First-principles data

Fe5 Mn3 Pt2 (R-3m) by PBEsol => net moment 1.79 μB/atom